an isolated pair of neutral Ar and As atoms, lowest electronic state found, relative to the separate atoms | scalar-relativistic LDA (remark: not checked against measurements) | interatomic potential at 1.1 Å 70.64 eV | interatomic potential at 1.2 Å 46.65 eV | interatomic potential at 1.3 Å 30.72 eV | interatomic potential at 1.4 Å 20.26 eV | interatomic potential at 1.5 Å 13.43 eV | interatomic potential at 1.6 Å 8.973 eV
Si2H6* ⟶ SiH3SiH2* + H* at the Si-terminated (011) facet of IrSi (lattice constants b < a < c) | harmonic transition-state theory on optB88-vdW//rev-vdW-DF2 (remark: the same calculation in rev-vdW-DF2 missed its lab check on barriers; an adsorbate has partly split; it probably has a faster way to split) | log10 of the reverse rate coefficient in s⁻¹ per surface site at 300 °C, for unit coverages of the reacting species -4.2
clean 2×1-reconstructed Ge(001) surface, band of the rock of SiH2 bonded to Ge and Si (mixed with the rock of SiH3 bonded to Si; one mode per cell) at the reacting site after the step Si2H6(g) → Si2H5* + H* (at neighbouring atoms of two dimers in one row (bare Ge and bare Ge)), lateral cell size 2.6 nm² | PBEsol (remark: not checked against measurements; the product may have lower forms; rough, from few k-points) | IR band intensity per simulation cell (sum over both field directions parallel to the surface) 3.6 km/mol
substrate-free Hf0.5Zr0.5O2 film 8 cation layers thick, cut parallel to the (112) plane of the tetragonal P42/nmc crystal, hkl for a 3.6 × 3.6 × 5.2 Å cell, Hf/Zr planes alternating, +3 O (peroxide) per face per 37 Å² | r²SCAN+rVV10 (remark: not checked against measurements; it may have no barrier to the lower form; only metastable) | effective CN in cation plane 1, counted from the surface of higher vacuum energy 7.1 | effective CN in cation plane 2, counted from the surface of higher vacuum energy 6.5 | effective CN in cation plane 3, counted from the surface of higher vacuum energy 7.3 | effective CN in cation plane 4, counted from the surface of higher vacuum energy 6.4 | effective CN in cation plane 5, counted from the surface of higher vacuum energy 6.4 | effective CN in cation plane 6, counted from the surface of higher vacuum energy 7.3